Simulation summary

Calculations on a Cl atom (bonded to Ga; accepting 2 H bonds from O) of intact adsorbed GaCl on hydroxyl-terminated α-Al2O3(0001) at a bridging OH coverage of 15.3 nm⁻² (coverage 0.73 per nm²) with r²SCAN ΔSCF on r²SCAN+rVV10 geometries (remark: not checked against measurements; partly dissociated, with a bond stretched by over 18%) yield a chemical shift ΔE_b of the chlorine 2p3/2 binding energy relative to chlorine bonded to gallium in GaCl vapour of -3.31 eV, a Cl 2p3/2 XPS shift due to initial-state effects, relative to Ga-bound Cl in GaCl vapor of -2.17 eV and a Cl 2p3/2 BE shift due to final-state effects, referenced to Cl bound to Ga in GaCl vapor of -1.14 eV. Calculations on a Cl atom (bonded to Al; one of 3 alike) of intact adsorbed AlCl3 on α-cristobalite SiO2(101) surface with 4.9 F atoms per nm² (coverage 0.61 per nm²) with r²SCAN ΔSCF on r²SCAN+rVV10 geometries (remark: not checked against measurements) yield a chemical shift ΔE_b of the chlorine 2p3/2 binding energy relative to chlorine bonded to aluminum in AlCl3 vapour of -1.29 eV, a Cl 2p3/2 XPS shift due to initial-state effects, relative to Al-bound Cl in AlCl3 vapor of -0.65 eV and a Cl 2p3/2 BE shift due to final-state effects, referenced to Cl bound to Al in AlCl3 vapor of -0.64 eV.